According to WC, monoclinic Co1 S2 Se2 V2 [Cm] (-0.5% (001) biaxial strain) has a density of states within about 0.2 eV of the Fermi level of 0.657 states/eV per atom.
At the PBEsol level, rhombohedral B2 In1 O6 Sc1 [R-3] ([1-100] axis strained uniaxially by -2.4%) shows a lattice constant a of 4.735 Å, a lattice constant c of 15.46 Å, a density of 4.531 g/cm³, a mean distance to the nearest neighbour of 1.530 Å, a shortest distance from In to its first shell of neighbours of 2.160 Å and a longest distance from In to its first shell of neighbours of 2.185 Å.
At the PBE level, cubic AlN (aluminium nitride) [Fm-3m] shows a theoretical band gap of 4.4 eV. As measured, AlN (wurtzite, P63mc) has a band gap of 6.2 eV (300 K, direct).
According to EAM (force field), B2 NiAl [Pm-3m] (-0.8% biaxial strain in the (111) plane) has an energy relative to the unstrained cell of 1.680 meV/atom and a mean in-plane stress, positive in tension of -3.009 GPa.
At the PBEsol level, RuCo2NiSi8 [Cmmm] (at 10 GPa) shows a lattice constant a of 7.479 Å, a lattice constant b of 10.80 Å, a lattice constant c of 3.725 Å, a density of 5.543 g/cm³, a mean distance to the nearest neighbour of 2.275 Å and a shortest distance from Si to its first shell of neighbours of 2.243 Å.
At the PBEsol level, Ge2Sb2Se5 [Cm] shows a formation energy of -0.2 eV per atom.
At the LDA level, trigonal Al1 Ga1 In2 N4 [P3m1] (remark: doubtful: it includes the strain energy of another functional's geometry) shows a formation energy of -0.6 eV per atom.
At the SevenNet-0 (machine-learned potential) level, monoclinic Mg1 O4 Sn1 Zn2 [C2/m] (remark: without LO-TO splitting) shows a highest zone-center phonon of 459 cm⁻¹.
At the PBEsol level, rhombohedral ordered PbS0.5Se0.5 [R-3m] shows a shear modulus (Hill average) of 31.42 GPa, a Young's modulus (Hill average) of 79.57 GPa, an elastic constant C11 of 96.72 GPa, an elastic constant C12 of 29.38 GPa and an elastic constant C13 of 44.20 GPa.
According to PBEsol, a 2D form of MoTe2 (molybdenum(IV) telluride) (in-plane strain: +0.5%, biaxial) has a lowest optical phonon at the zone centre (negative if imaginary) of 117.8 cm⁻¹.
According to r²SCAN+rVV10, orthorhombic S3 Te1 V1 W1 [Pmn21] has a theoretical band gap of 0.0 eV.
According to PBE+U, AgVTiO4 [Cmcm] has a volume of 12 Å³ per atom.
At the PBE level, orthorhombic Ni4 O5 Zn1 [Immm] (+1% (001) biaxial strain) shows a volume of 10 Å³ per atom.
According to PBE, cubic Co1 Mo1 Si1 [F-43m] (-2% (001) biaxial strain) has a density of states within about 0.2 eV of the Fermi level of 1.215 states/eV per atom, a mean Fermi velocity of 1.976 10⁵ m/s, a spin polarisation near the Fermi level of 45.58 % and a largest spin moment on one atom of 0.466 μB.
At the rev-vdW-DF2 level, orthorhombic PbO (plumbous oxide) [Pmn21] (-1.6% (010) biaxial strain) (remark: without LO-TO splitting) shows a highest zone-center phonon of 408 cm⁻¹.
According to PBEsol, PbTi2SnO6 [P4/mmm] (at 1.5 GPa) has a volume of 12 Å³ per atom.
According to MS2, rhombohedral C1 Ga2 S1 [R3m] ([0001] axis strained uniaxially by +2%) has a theoretical smallest direct gap of 1.338 eV.
At the GW (G₀W₀@PBE) level, Ge3SiO8 [P2/m] (+2% biaxial strain in the (100) plane) shows a theoretical smallest direct gap of 4.178 eV.
According to PBEsol, orthorhombic Hf1 O9 Pb3 Ti2 [Pmm2] has a bulk modulus of 109 GPa.
At the PET-OMat-S (machine-learned potential) level, orthorhombic Hf1 Si4 Ta1 Ti2 [Pmmm] (12 GPa) shows a volume of 15 Å³ per atom.
According to PBEsol, KNbO3 [Pm-3m] has a shear modulus (Hill average) of 120.4 GPa, a Young's modulus (Hill average) of 298.4 GPa, an elastic constant C11 of 418.3 GPa, an elastic constant C12 of 76.99 GPa and an elastic constant C44 of 94.99 GPa. When KNbO3 (Pm-3m) is measured, the C11 is 255 GPa (cubic perovskite), the C12 is 80 GPa (cubic perovskite) and the C44 is 90 GPa (cubic perovskite).
According to PET-OMat-S (machine-learned potential), orthorhombic N4 Ti1 V2 Zr1 [Pmm2] has a lowest optical phonon at the zone centre (negative if imaginary) of -173.7 cm⁻¹.
According to r2SCAN, tetragonal Bi1 Na1 O6 Zr2 [P4mm] has an electron effective mass of 1.00 electron masses.
According to r2SCAN, orthorhombic Al2 As1 In2 Sb3 [Imm2] (0.5 GPa) has a density of states within about 0.2 eV of the Fermi level of 0.443 states/eV per atom.